Calculated properties

1. SiBrI adsorbed on Si-terminated hexagonal MoSi2(10-11): rev-vdW-DF2 (remark: the surface itself rearranges; some starts fell apart, so it may be short-lived) shortest bond from adsorbate Si to surface Si 2.38 Å, shortest bond from adsorbate Si to surface Mo 2.49 Å, shortest bond from adsorbate I to surface Si 2.79 Å, Br-Si bond length within the adsorbate 2.26 Å, Si-I bond length within the adsorbate 2.70 Å
2. SiH adsorbed on Si-terminated NiSi2(111): rev-vdW-DF2 shortest bond from adsorbate Si to surface Si 2.38 Å, shortest bond from adsorbate Si to surface Ni 2.42 Å, Si-H bond length within the adsorbate 1.51 Å
3. SiHCH3 adsorbed on Si-terminated C54-TiSi2(111): rev-vdW-DF2 shortest bond from adsorbate Si to surface Si 2.46 Å, shortest bond from adsorbate Si to surface Ti 2.59 Å, C-H bond length within the adsorbate 1.10 Å, C-Si bond length within the adsorbate 1.89 Å, Si-H bond length within the adsorbate 1.50 Å
4. SiCl2CH3 adsorbed on Si-terminated ZrSi2(021) (axes c < a < b): rev-vdW-DF2 shortest bond from adsorbate Si to surface Si 2.32 Å, shortest bond from adsorbate Cl to surface Zr 2.95 Å, C-H bond length within the adsorbate 1.10 Å, C-Si bond length within the adsorbate 1.86 Å, longest Si-Cl bond length within the adsorbate 2.14 Å
5. SiBr3 on Si-terminated tetragonal WSi2(112): rev-vdW-DF2 shortest bond from adsorbate Si to surface Si 2.34 Å, longest Br-Si bond length within the adsorbate 2.25 Å
6. SiBrCH3 adsorbed on Si-terminated NbSi2(10-12): rev-vdW-DF2 shortest bond from adsorbate Si to surface Si 2.33 Å, shortest bond from adsorbate Si to surface Nb 3.18 Å, shortest bond from adsorbate Br to surface Nb 3.19 Å, C-H bond length within the adsorbate 1.10 Å, C-Si bond length within the adsorbate 1.88 Å, Si-Br bond length within the adsorbate 2.34 Å
7. SiF2I2/Mo3Si(110) (Si-terminated): rev-vdW-DF2 (remark: some starts fell apart, so it may be short-lived) shortest bond from adsorbate Si to surface Si 2.39 Å, shortest bond from adsorbate I to surface Mo 2.89 Å, F-Si bond length within the adsorbate 1.61 Å, Si-I bond length within the adsorbate 2.77 Å
8. SiF adsorbed on Si-precovered Mo(110) with 14.3 Si atoms per nm², slab area 1.12 × 10⁻¹⁴ cm² per cell: rev-vdW-DF2 shortest bond from adsorbate Si to surface Si 2.33 Å, F-Si bond length within the adsorbate 1.61 Å
9. SiCl2F/NiSi(010) (Ni/Si-terminated, axis convention b < a < c): rev-vdW-DF2 shortest bond from adsorbate Si to surface Si 2.34 Å, shortest bond from adsorbate Cl to surface Ni 2.55 Å, F-Si bond length within the adsorbate 1.60 Å, longest Si-Cl bond length within the adsorbate 2.12 Å